crystal & space group & system & theory & remark & result \\
\hline
gaseous W(CF3)Cl5⁻ & - & doublet, anion of: pentachloro(trifluoromethyl)tungsten & ωB97X-D3(BJ) & - & largest ∠Cl–W–Cl 177 deg \\
S/SiO$_2$ (one atom on a pristine free-standing hexagonal bilayer) & - & - & rev-vdW-DF2 on r²SCAN+rVV10 geometries & r2SCAN+rVV10 missed the one such barrier measured; the atom probably desorbs more easily than it passes; partly strain, at r2SCAN+rVV10's lattice constant & barrier height for translocation through the sheet starting from where it lands 0.55 eV; barrier to pass through the sheet from its deepest site 0.67 eV \\
a-Ga-Zn-O (Ga:Zn = 1:2) containing an H_i defect & - & 156-atom supercell, sample 4, E$_F$ at the CBM, referenced to ½H$_2$ & HSE06 & a learned potential made the glass; the activation energy is too high, to judge by measurements & formation plus migration energy for long-range diffusion, from the lowest-energy site, charge state +1 0.70 eV \\
WO3 & P21/c & Y on W's site & r²SCAN & - & number of unpaired spins in charge state -2 1; number of unpaired spins in charge state -3 0.0 \\